With r2SCAN+rVV10, we obtain for Ba$_{4}$PBiO in I4mm, tetragonal a hole eff. mass (directional harmonic avg.) of 0.313 m_e.
Calculations on the (100) surface of LaAgCuGe2 in I-4m2 (4.3 Å film) with HSE06 (remark: doubtful) yield an E$_{vac}$ − E$_{F}$ of 3.81 eV.
Calculations on Ga incorporated on the Au sublattice (GaAu) (11-fold site) in In$_{2}$Au$_{2}$Co in P3m1, trigonal (1 in 12) with r2SCAN yield a lattice parameter along the a axis of 4.473 Å, a length of lattice vector c of 5.617 Å, an average bond length at the dopant site (11 nearest neighbors) of 2.846 Å and a ΔV$_{atom}$/V$_{atom}$ of 1.077 %.
Calculations on an Ag$_{6}$La$_{2}$Ca(10$\bar{1}$0) slab in P6/mmm, hexagonal (21.4 Å film) with vdW-DF-cx yield an E$_{vac}$ − E$_{F}$ of 3.13 eV.